Si(100)-(2×1), with one Cl on each dimer atom, after 3.4 exchanges per nm² of Cl for F, one impact of a neutral 25 eV Ar atom, incident along the normal, on a line that passes 1.55 Å from F 1.5 Å above the top and 1.89 Å from Si at the top, slab at 0 K, at the moment of the greatest force on the projectile by PBEsol on r2SCAN geometries (remark: not checked against measurements; one trajectory, not a mean) => system potential energy measured from that of the unperturbed target and the free projectile 11.86 eV